1. Al3GaO4 (C2): HSE06 E_mix (ref. GaO and AlO, both Immm) -28.25 meV per atom
2. AlGa₃O₄ (C2): r2SCAN0 (remark: doubtful: it includes the strain energy of another functional's geometry) E_mix (ref. GaO and AlO, both Immm) -28.91 meV per atom